{"formula": "Pd2AsTe", "sg": "P21/c, monoclinic", "case": "(010) face, 12.9 Å film", "xc": "PET-MAD-S 1.6 (machine-learned potential)", "surface energy [J/m2]": 0.62}
{"formula": "intermetallic V3Al", "sg": "Pm-3n, cubic", "case": "Ti replacing Al (Ti_Al), 1 in 8", "xc": "HSE", "near-Fermi-level density of states (DOS, window half-width ≈ 0.4 eV) [states/eV per atom]": 0.651, "near-EF spin polarization [%]": -36.35, "largest atomic spin magnetic moment [μ_B]": 0.584}
{"formula": "radium yttrium molybdenum oxide (Ra2YMoO6)", "sg": "Fm-3m, cubic", "case": "(110) face, 8.9 Å film", "xc": "HISS", "remark": "doubtful: it includes the strain energy of another functional's geometry", "surface energy [J/m2]": 1.07}
{"formula": "vanadium molybdenum boride (VMo3B4)", "sg": "Pm, monoclinic", "xc": "LDA", "calculated energy band gap [eV]": 0.00}
{"formula": "Ru3Co2Al5", "sg": "P2/m", "xc": "HSE", "remark": "doubtful: it includes the strain energy of another functional's geometry", "formation enthalpy [eV atom⁻¹]": -0.71}
{"formula": "intermetallic CaCuSn", "sg": "P4/nmm, tetragonal", "case": "Co replacing Cu (Co_Cu), 1 in 8", "xc": "MACE-MPA-0 (machine-learned potential)", "ΔE_sub [eV]": 0.51}
{"formula": "In2ZnGeO6", "sg": "R3, rhombohedral", "case": "Mg replacing In (Mg_In) (site 1 of 2), 1 in 8", "xc": "TM", "total magnetization of the cell [μ_B]": 0.999, "largest atomic spin magnetic moment [μ_B]": 0.051}
{"formula": "intermetallic Cr4Fe", "sg": "C2/m, monoclinic", "xc": "GGA-PBEsol", "lattice parameter a [Å]": 11.62, "unit cell dimension b [Å]": 3.978, "unit-cell edge length c [Å]": 2.406, "density ρ [g/cm³]": 7.952, "mean nearest-neighbour (NN) spacing [Å]": 2.406, "lattice parameter β (conventional cell) [deg]": 97.89}
{"formula": "ordered Rb0.5Na2.5As", "sg": "Immm, orthorhombic", "case": "(010) face, 8.9 Å film", "xc": "GGA-PBEsol", "electron affinity [eV]": 2.42}
{"formula": "Ti4NbGa3", "sg": "I4/mmm", "case": "(100) surface, 8.7 Å film", "xc": "GGA-PBEsol", "near-Fermi-level density of states (DOS, window half-width ≈ 0.2 eV) [states/eV per atom]": 1.039}
{"formula": "TiCoGa2", "sg": "Cmcm", "case": "(001) surface, 9.2 Å film", "xc": "r²SCAN", "near-Fermi-level density of states (DOS, window half-width ≈ 0.2 eV) [states/eV per atom]": 0.403}
{"formula": "CoNiCu2", "sg": "P2/m", "xc": "GGA-PBEsol", "formation enthalpy [eV atom⁻¹]": 0.10}